* CaNbPd6 (No. 123), Mg incorporated on the Ca sublattice (Mg_Ca), 1 in 4: PBEsol substitution energy E_sub 0.0 eV
* MoSn2 (No. 140), Cd incorporated on the Sn sublattice (Cd_Sn), 1 in 16: PBEsol substitution energy E_sub 1.0 eV
* boron monoselenide (BSe), Ga incorporated on the B sublattice (Ga_B) in a sheet, 1 in 32: HSE06 (remark: doubtful: it includes the strain energy of another functional's geometry) substitution energy E_sub 0.3 eV
* Ba2La2ZnW2O12 (No. 148), Ta incorporated on the W sublattice (Ta_W), 1 in 4: PBEsol substitution energy E_sub 0.1 eV
* cubic iron(II,III) oxide, C incorporated on the O sublattice (C_O), 1 in 16: HSE06 (remark: doubtful: it includes the strain energy of another functional's geometry) substitution energy E_sub 6.1 eV
* CrIr7 (Fm-3m), Co substituting for Cr, 1 in 4: HSE06 (remark: doubtful: the cells may be in different spin or electronic states, so their differences needn't come from the stated change) substitution energy E_sub 0.4 eV
* CsK2Au3Sb2 (No. 166), Rb incorporated on the Cs sublattice (Rb_Cs), 1 in 4: r2SCAN substitution energy E_sub 0.1 eV
* HfRh4Zn2Si (P4/mmm), As substituting for Si, 1 in 4: PBEsol substitution energy E_sub 1.4 eV
* lanthanum disilicate (La2Si2O7) (No. 1), P incorporated on the O sublattice (P_O) (site 1 of 14), 1 in 28: HSE06 substitution energy E_sub 6.6 eV
* Pt2Al (Fm-3m), Cu substituting for Pt, 1 in 16: r2SCAN substitution energy E_sub 1.2 eV
* ordered Ga0.875Al0.125As (No. 35), C incorporated on the As sublattice (C_As) (site 1 of 4), 1 in 16: PBEsol (remark: doubtful) substitution energy E_sub 2.3 eV
* InAl5As2Sb4 (No. 156), Si incorporated on the Sb sublattice (Si_Sb) (site 3 of 4), 1 in 12: r2SCAN (remark: doubtful) substitution energy E_sub 1.1 eV
* Mg3Rh3In (No. 166), Cu incorporated on the Rh sublattice (Cu_Rh), 1 in 12: r2SCAN substitution energy E_sub 1.0 eV
* wurtz-stannite MgCu2SiS4, Ta incorporated on the Mg sublattice (Ta_Mg), 1 in 4: PBEsol substitution energy E_sub 4.0 eV
* cadmium telluride (CdTe), Ni incorporated on the Cd sublattice (Ni_Cd), 1 in 16: PBEsol (remark: doubtful: the cell isn't fully relaxed) substitution energy E_sub 1.5 eV
* Nb6VAl (No. 200), Hf incorporated on the vanadium sublattice (Hf_V), 1 in 4: r2SCAN-L substitution energy E_sub 0.2 eV